Computed values

With r²SCAN on HSE06 geometries, we obtain for the N_{O}–Hf_{Al} complex in α-alumina [R-3c] (charge +1, spin 1/2, about C1 symmetry, nucleus: Al with 5 O at 1.86 to 2.00 Å and 1 N at 1.91 Å, 1.91 Å from the atom with the most spin) (remark: the isotropic part lacks core polarization) an isotropic ²⁷Al hyperfine coupling a of -21.3 MHz and an axial ²⁷Al hyperfine coupling b (A∥ = a + 2b) of 1.03 MHz. With DD-r²SCAN, we obtain for the N_{i}–Ti_{Hf} complex in monoclinic hafnium oxide (spin state with total moment 0 μB for defect charge +3 and 1 μB for defect charge +2, metastable form of the defect at charge +2) (remark: it has rearranged away from the named sites; the host also self-traps holes; such barriers missed their lab check, and real ones can be far lower) a classical capture barrier from the configuration-coordinate curves (hole capture at charge +2) of 1.59 eV and a Marcus capture barrier (hole capture at charge +2) of 1.31 eV. With optB88-vdW//rev-vdW-DF2, we obtain for CH3CH2I on I-precovered Rh(111) (5.0 I/nm²) (A = 1.01 nm²) (remark: the same calculation in rev-vdW-DF2 missed its lab check on clean surfaces) an adsorption energy (negative if bound) of -0.62 eV and a change in adsorption energy from the clean surface (positive if weaker) of 0.70 eV. Calculations on Cl on C's site next to P on Si's site in 4H-SiC [P63mc] (4H polytype, charge -1, spin 1/2, on the hexagonal site of C and the quasi-cubic site of Si, about C1 symmetry, nucleus: Si with 3 C at 1.83 to 1.84 Å and 1 Cl at 2.41 Å, with the most spin) with r²SCAN on HSE06 geometries (remark: the isotropic part lacks core polarization) yield an isotropic ²⁹Si hyperfine coupling a of -103 MHz and an axial ²⁹Si hyperfine coupling b (A∥ = a + 2b) of -39.5 MHz. With HSE06, we obtain for an O vacancy with added 2 H near the interface of orthorhombic Hf0.5Zr0.5O2(100) on amorphous SiO2 (1.8 Å into the orthorhombic Hf0.5Zr0.5O2 from interface 1) (remark: one site in one model) a net spin moment (charge state -2) of 0.00 μB. Calculations on an O atom (neighbours Ga at 1.91 Å (which has 4 O), Zn at 1.96 Å (4 O), Zn at 1.98 Å (3 O), Zn at 1.98 Å (3 O); 2.64 Å from the defect) at an O vacancy holding one H (charge +1; as H on metal; the missing O was bonded to 5 Zn; nearest metals Zn at 2.1 Å, Zn at 2.1 Å, Zn at 2.4 Å, Zn at 2.4 Å and Zn at 2.8 Å) in a-GaZnO (Ga:Zn = 1:5) with r²SCAN ΔSCF (remark: not checked against measurements; a learned potential made the glass; without the cell's charged background, about 0.2 eV higher per unit of positive charge) yield a core-level O 1s binding-energy shift (relative to its element's mean in the defect-free film) of 0.75 eV. Calculations on the Bi_{La} defect in hexagonal lanthanum oxide (charge -2, atom: Bi with 4 O at 2.34 to 2.48 Å, part of the defect) with r2SCAN (remark: metastable, as the same atoms form a lower defect) yield a Bader charge of Bi (ground state) of 0.75 e. Calculations on reacted SiH2Cl2 (split into ClH2Si (on Al and F) and Cl (on Al)) on AlN(0001) with 0.75 F per top-layer Al atom (surface coverage 1.00 nm⁻²) with r²SCAN on r²SCAN+rVV10 geometries (remark: the slab has an unscreened polarization field; other products may be lower) yield a shift of the vacuum level by the adsorbate (relative to the adsorbate-free surface) of -0.02 eV. With r2SCAN, we obtain for InAlP2:Cd (P-4m2, 12.5% of In sites, [Cd] = 1.4×10²¹ cm⁻³) (ordered-alloy model, periodic arrangement of neutral dopant atoms, cell size and shape as in the undoped r2SCAN bulk) (remark: not checked against measurements) a change from spin-orbit coupling in the Fermi level's depth in the band (undoped host with as many holes in rigid bands) of 0.026 eV. With HSE06 ΔSCF, we obtain for an O atom (bonded to 1 Si at 1.65 Å and 2 Ga at 1.96 to 2.11 Å; 0.1 Å into the amorphous SiO2 from the interface) in a stack of β-phase Ga2O3(001) with an amorphous SiO2 overlayer (remark: atoms' shifts narrowly missed their lab check; one small model of the interface; includes this model's interface dipole) a core-level O 1s binding-energy shift (relative to the mean line inside the β-Ga2O3) of 0.76 eV. With harmonic transition-state theory on RPBE//rev-vdW-DF2, we obtain for SiH2SiH2_ads → 2 SiH2_ads on HfSi(210) (Si termination, b < c < a) a log10 of the forward rate constant in s⁻¹ (200 °C) of 3.2, a log10 of the forward rate constant in s⁻¹ (300 °C) of 5.0, a log10 of the forward rate constant in s⁻¹ (400 °C) of 6.2 and a log10 of the backward rate constant in s⁻¹ (300 °C, per site at unit coverages) of 6.8. Calculations on an added F atom (bonded to 1 Si at 1.62 Å; 0.6 Å into the Si from the interface) at a regular Si-Si bond with added F (charge 0; spin moment 1 μB; 0.9 Å into the Si from the interface) in a stack of Si4O5N2 layer on the (001) surface of silicon with HSE06 (remark: one small model of the interface; a bond of the stack has broken) yield an intrinsic-atomic-orbital (IAO) charge of F (ground state) of -0.54 e. With r2SCAN, we obtain for the Va_{Zn}–Cu_{Zn} complex in zinc oxide (spin magnetic moments of 3 and 2 μB in charge states 0 and -1, respectively) (remark: this method missed its lab check) a transition level above valence band (0/-1) of 0.23 eV and a transition level below conduction band (0/-1) of 1.03 eV. With r2SCAN, we obtain for an O atom (bonded to 3 In and 1 Ga; 2.61 Å from the defect) at an O vacancy with one H 3.6 Å away (charge -1; as H on metal; the missing O was bonded to 3 In and 1 Ga; the metals nearest to the vacant site are Ga at 1.3 Å, In at 1.7 Å, In at 2.6 Å, In at 2.6 Å and In at 3.7 Å) in a-InGaO (In:Ga = 3:1) (remark: not checked against measurements; a learned potential made the glass; metals trap two of the electrons, and in HSE06 such forms are almost never as stable as charge +1; without the cell's charged background, about 0.2 eV higher per unit of positive charge; with the core hole its sign may differ) an initial-state O 1s binding-energy shift (relative to its element's mean in the defect-free film) of -0.11 eV and an initial-state O 1s binding-energy shift (relative to the same atom without the defect) of -0.20 eV. Calculations on Al(CH3)3 adsorbed on Al/Sc-terminated Al3Sc(111) precovered with 2.5 (MeCp) per nm² (A = 2.03 nm²) with rev-vdW-DF2 (remark: the surface itself rearranges; may include a further rebuilding of the surface) yield a longest Al-C bond length within the adsorbate of 1.98 Å. Calculations on Nb-substituted Hf site in an a-HfO2 stack with TiN(001) electrodes on both sides and 5.2 more O per square nanometre (d = 2.6 Å from the electrode's outermost plane, interface 1, 1 N + 7 O coordination, 8.6×10¹³ cm^-2) with HSE06 (remark: one site in one model) yield a number of Bader electrons that the electrode gains from the defect of 0.33 and a Bader charge of the Nb atom of 2.89 e. Calculations on a parallel bilayer of CdI2-type ZnBr2 on HfSe2 in AbC CaB stacking (stacking written from the bottom layer up, anion sites capitalized, lattice mismatch fully accommodated by strain) with rev-vdW-DF2 (remark: not checked against measurements; sensitive to the choice of valence shells) yield an energy relative to AbC AbC stacking of 66.13 meV per unit cell and an interlayer spacing between the facing atomic planes of 3.740 Å. With rev-vdW-DF2//r²SCAN+rVV10, we obtain for the etch step (*N)2(*NH)SiF + COF2(g) → (*N)2SiF2 + *NH(COF) (COF2 breaking the Si-N back bond (to *NH)) on β-Si3N4(0001) with 6.0 F and 6.0 NH per nm² (1.50 nm² cell) (remark: not checked against measurements) an adsorption energy before reaction (negative if bound) of -0.29 eV, a reaction energy (from the separated reactants to the product) of 1.66 eV and a reaction energy (from the separated reactants to the product, at the best site found) of 0.79 eV. Calculations on one Ti atom on free-standing pristine monolayer 1H-MoS2, at 4% biaxial tension (at its deepest site) with r²SCAN+rVV10 yield a distance from the sheet's mid-plane of 0.00 Å, a Bader charge of Ti of 1.50 e, a Hirshfeld moment of Ti of 0.08 μB, a net spin moment of 0.0 μB, a shortest Ti-S distance of 2.36 Å and a shortest Ti-Mo distance of 2.51 Å. With PBEsol, we obtain for the Cr–vacancy pair moving on the Nb sublattice in niobium (path: the lowest for long-range travel) (remark: this method makes the host too soft in shear; an unconfirmed saddle; this method missed its lab check) a migration barrier at a hydrostatic volume change of -1.5% of 1.324 eV, a migration barrier at a hydrostatic volume change of +1.5% of 1.225 eV, a migration barrier at -2% biaxial strain in the (110) plane in the most favourable orientation of 1.237 eV, a migration barrier at +2% biaxial strain in the (110) plane in the most favourable orientation of 1.217 eV, a migration barrier at -1% strain under uniaxial stress along [100] in the most favourable orientation of 1.281 eV and a migration barrier at +1% strain under uniaxial stress along [100] in the most favourable orientation of 1.266 eV. Calculations on *HCHO → *CH2 + *O on CH2CHCHCH2*-precovered Mo(110), 1.8 CH2CHCHCH2* nm⁻² (A = 1.12 nm²) with harmonic transition-state theory on r²SCAN+rVV10//rev-vdW-DF2 (remark: the same calculation in rev-vdW-DF2 missed its lab check on clean surfaces' barriers; the layer has a lower arrangement that the search missed; any barrier to entering the layer is left out) yield a log10 of the reaction probability per collision from the gas (300 °C, if the layer doesn't block it) of 0.0. With ωB97M-V/SMD//B3LYP-D4, we obtain for Si–H bond cleavage by water, assisted by aqueous NH3, in Si(SiH3)2(OH)-H (a cluster model of Si) (3 additional explicit water molecules, 1 M etchant, associative pathway, not the lowest path found) (remark: this method missed its lab check) a Gibbs energy barrier at 25 °C (largest rise from the reactants or any minimum reached first) of 74.7 kJ/mol. Calculations on an N vacancy with added 2 H near the interface of Si3N4 on Si(001) (0.3 Å into the amorphous Si3N4 from interface 1) with HSE06 (remark: one site in one model; the defect moves or rebonds away from this site; not checked against measurements) yield a passivation reaction energy (negative if exothermic) exchanging atoms with H2 molecules (Fermi level at mid-gap of Si) of -3.14 eV. Calculations on the Ga_{Ge}–Ga_{Ge} complex in germanium (spin magnetic moments of 1 and 0 μB in charge states -1 and -2, respectively) with HISS (remark: the pair isn't bound at some charges; from an extrapolated curve; such barriers missed their lab check, and real ones can be far lower) yield a classical capture barrier from the configuration-coordinate curves (electron capture at charge -1) of 0.21 eV, a Marcus capture barrier (electron capture at charge -1) of 0.37 eV, a classical capture barrier from the configuration-coordinate curves (hole capture at charge -2) of 0.08 eV and a Marcus capture barrier (hole capture at charge -2) of 0.03 eV. Calculations on an O atom (bonded to 3 In; 2.43 Å from the defect) at an O vacancy (charge +2; the missing O was bonded to 4 In; nearest metals In at 2.6 Å, In at 2.7 Å, In at 2.7 Å, In at 2.8 Å and Zn at 3.4 Å) in a-InZnO (In:Zn = 1:1) with LAK on r²SCAN geometries (remark: such values missed their lab check; a learned potential made the glass; includes a lasting rearrangement of the glass; the sign means little, as η is near 1) yield a quadrupole coupling C_Q of ¹⁷O of 5.22 MHz. With RPBE//rev-vdW-DF2, we obtain for adsorbed WF6 on tetragonal WSi2(112) (Si termination, 18.5 W/nm² preadsorbed) (A = 1.24 nm²) (remark: the same calculation in rev-vdW-DF2 missed its lab check on clean surfaces; an adsorbed state may be short-lived; it may split as it lands; the layer is metastable; it binds differently on the clean surface) a change in adsorption energy from the clean surface (positive if weaker) of -2.85 eV. Calculations on the Cu_{Sn} defect in rutile tin dioxide [P42/mnm] (spin magnetic moments of 3 and 2 μB in charge states 0 and -1, respectively) with r2SCAN (remark: the spin is unsure; from an extrapolated curve; such barriers missed their lab check, and real ones can be far lower) yield a Marcus capture barrier (electron capture at charge 0) of 1.11 eV, a classical capture barrier from the configuration-coordinate curves (hole capture at charge -1) of 0.01 eV and a Marcus capture barrier (hole capture at charge -1) of 0.02 eV. Calculations on the oxidative-addition pathway from Ir(acac)(CO)2 + GeH4 to IrH(GeH3)(acac)(CO)2 in the gas phase (acac: acetylacetonate) with ωB97X-D3(BJ) yield a reaction entropy at 298 K and 1 bar of -133.3 J/(mol K) and a zero-point contribution to the reaction enthalpy of 5.7 kJ/mol. With rev-vdW-DF2, we obtain for SiH3Cl coadsorbed with a pre-existing CH3 adlayer (10.3 per nm²) on Si-terminated C54-TiSi2(111) (A = 1.36 nm²) (remark: this method missed its lab check on clean surfaces; the surface itself rearranges; the layer rearranges into a lower form than its reference; a pose with a barely broken bond is lower; an adsorbed state may be short-lived; the layer has a lower arrangement that the search missed; may include a further rebuilding of the surface) a change in adsorption energy from the clean surface (positive if weaker) of 0.00 eV. Calculations on volume diffusion of O in fcc Au with RPBE (remark: the same calculation in r2SCAN missed its lab check) yield an energy of the substitutional O above the most stable state of O there of 0.00 eV and an energy of the interstitial O above the most stable state of O there of 0.05 eV. With r²SCAN + Kubo-Greenwood on PBEsol geometries, we obtain for randomly placed Cl atoms on Si sites in ZrSi2 [Cmcm] (5.9 per 100 lattice sites, or 9% of the Si sites, atoms at rest, averaged over directions) a residual resistivity of 149 μΩ cm and a residual resistivity per defect concentration of 25 μΩ cm per % of sites. With optB86b-vdW on r²SCAN geometries, we obtain for Si on Hf's site in Hf [P63/mmc] (remark: not checked against measurements) a solution energy (against bulk Si) of -0.67 eV.